Calculated properties

At the WC level, TiWAlC in P-6m2, hexagonal (P-6m2 atomic arrangement with 0% mixed pairs) shows an average DOS within approximately ±0.4 eV of the Fermi level of 0.413 states/eV per atom.